non-crystalline HfO2 with 6.7 surface OH groups per square nanometer, reaction HfCl4 → HfCl3* + Cl* at a full inhibitor layer of methanethiol (bound by MeSH + OH* → CH3S* + H2O; 3.3 per nm²), less one molecule per cell,, supercell area 1.19 nm², p_gas = 10 Pa | transition-state theory on rev-vdW-DF2//r2SCAN+rVV10 (remark: not checked against measurements; one patch of a glass that a learned potential made; the product can fall back, so it assumes a further step that takes 1 s; with estimated vibrations) | log10 of the net rate per site in s⁻¹, ignoring competing reactions (150 °C): -3.0 | log10 of the net rate per site in s⁻¹, ignoring competing reactions (250 °C): -3.9 | log10 of the net rate per site in s⁻¹, ignoring competing reactions (350 °C): -5.4
methylated amorphous SiO2 (a model of SiOCH), with 2.8 Si-CH3 and 1.4 OH per nm², reaction Ru(tmm)(CO)3 → Ru(tmm)(CO)2* + CO (Ru(tmm)(CO)3 = tricarbonyl(trimethylenemethane)ruthenium) at a full inhibitor layer of 1,3-diisopropylimidazol-2-ylidene (bound by IiPr + H* → C9H17N2*; 0.7 per nm²), 1.45 nm² cell, gas at 10 Pa | transition-state theory on optB88-vdW//r2SCAN+rVV10 (remark: not checked against measurements; from a constrained structure, not a true saddle; one patch of a glass that a learned potential made; the slab may have a lower form; with estimated vibrations) | log10 of the net rate per site in s⁻¹, ignoring competing reactions (150 °C): -22.8 | log10 of the net rate per site in s⁻¹, ignoring competing reactions (250 °C): -18.5 | log10 of the net rate per site in s⁻¹, ignoring competing reactions (350 °C): -15.6